Computed values

HSE06 run on TlMg7RhSn15O40 (Pm) finished: calculated E_gap with SO coupling = 1.92 eV, density ρ = 5.77 g/cm^3, decomposition energy (negative if stable) = 67 meV atom⁻¹
HSE06 run on AgCd2AlS4 (I-42m) finished: calculated bandgap energy = 2.47 eV
r2SCAN run on MgHfO3 (R3c), (10-14) surface (remark: may be polar) finished: surface energy σ = 1.92 J/m2
r2SCAN+rVV10 run on rhombohedral Bi2Ti2N (R-3m) finished: volume per atom = 19.6 Å^3/atom
r2SCAN+rVV10 run on orthorhombic ordered Hf0.5Zr0.5Se2 (Pmc21) finished: magnetic moment = 0.00 μB per atom
r2SCAN+rVV10 run on orthorhombic Zn8K16OTe15 (Pmn21) finished: enthalpy of formation = -1.05 eV per atom
r2SCAN+rVV10 run on tetragonal ordered Hg0.6Cd0.4BeTe2 (I-42d) finished: magnetic moment = 0.00 μB per atom
r2SCAN run on Cs8(NO2)(N3)7 (Pc) finished: calculated bandgap energy = 2.91 eV